Within r²SCAN on HSE06 geometries, the point defect Fe$_{i}$ in m-HfO$_{2}$ (charge 0, spin 1, about C1 symmetry, nucleus: O with 1 Fe at 2.02 Å and 3 Hf at 2.11 to 2.17 Å, 2.02 Å from the atom with the most spin) is found to have a quadrupole coupling eQVzz/h of ¹⁷O of -1.77 MHz and a net spin on the atom (in its Voronoi cell) of 0.027 electrons.
Within r²SCAN on HSE06 geometries, the point defect P$_{Si}$ in quartz (O$_{2}$Si) (P3$_{2}$21) (charge 0, spin 1/2, about C2 symmetry, nucleus: O with 1 Si at 1.62 Å and 1 P at 1.67 Å, 1.67 Å from the atom with the most spin, mean of 2 alike) (remark: this charge is never the stable one) is found to have a quadrupole coupling eQVzz/h of ¹⁷O of -5.94 MHz and a net spin on the atom (in its Voronoi cell) of 0.176 electrons.